Computed values

rSCAN run on GaCuO₂ (P3m1, trigonal) finished: net moment = 0.1 μB per atom
PET-OMat-S (machine-learned potential) run on VHfO₄ (Pc, monoclinic) (remark: without LO-TO splitting) finished: top optical phonon = 726 cm⁻¹
MACE-MPA-0 (machine-learned potential) run on CaBa₃N₂O (P4/mmm, tetragonal) finished: elastic constant C44 = 20.05 GPa, Poisson's ratio (Hill average) = 0.301, longitudinal speed of sound in a polycrystal = 4.070 km/s, transverse speed of sound in a polycrystal = 2.171 km/s, elastic Debye temperature = 247.4 K
PBE run on Sn₂WS₆, two-dimensional (2D) nanosheet finished: mean distance to the nearest neighbour = 2.501 Å, height between the outermost atoms = 3.313 Å, lattice constant a = 3.466 Å, lattice constant b = 18.92 Å, mean distance from the Sn site to its 6 nearest neighbours = 2.672 Å
CHGNet 0.3.0 (machine-learned potential) run on Cu4InGa3O8 (P-3m1) finished: volume = 12 Å³ per atom
PBEsol run on AlInMg₂O₅ (P6₃/mmc, hexagonal) finished: calculated smallest direct gap = 2.610 eV
PBE run on TiW₃Se₆Te₂ (Pmm2, orthorhombic) (remark: doubtful: it includes the strain energy of another functional's geometry) finished: energy of formation = -0.5 eV per atom
r²SCAN run on ordered Zr₀.₇₅Ti₀.₂₅O₂ (Amm2, orthorhombic) finished: volume = 11 Å³ per atom
PET-MAD-S 1.6 (machine-learned potential) run on Tl₂As₂TiS₆ (P3̄, trigonal) finished: bulk modulus = 31 GPa
SevenNet-0 (machine-learned potential) run on MgCdGa (I-4m2) finished: elastic constant C11 = 56.61 GPa, elastic constant C12 = 12.52 GPa, elastic constant C13 = 34.02 GPa, elastic constant C33 = 56.33 GPa, elastic constant C44 = -22.80 GPa
PBEsol run on VTi₆SiC₄ (P6̄m2, hexagonal) finished: energy of formation = -0.7 eV per atom
LDA run on Sc₂Se₂Te (R3̄m, rhombohedral) finished: elastic constant C13 = 19.60 GPa, elastic constant C33 = 56.96 GPa, elastic constant C44 = 15.16 GPa